Computed values

crystal	symmetry	case	theory	remark	total spin magnetic moment of the cell [Bohr magnetons]	largest atomic spin magnetic moment [Bohr magnetons]
tetragonal perovskite potassium metaniobate	-	Ca_{K} defect, 25% Ca-doped	PBEsol	doubtful	0.247	0.035
orthorhombic AlInCu₂O₄	Imm2, #44	Zn_{In} defect, 1/4 substitution	r2SCAN	-	1	0.154